{"compound": "NiUSe3", "space_group": "Pnma", "method": "r2SCAN meta-GGA", "volume per atom [A^3/atom]": 21.4}
{"compound": "La2Sc2Bi2P", "space_group": "I4/mmm", "method": "r2SCAN+rVV10", "volume per atom [A^3/atom]": 28.5}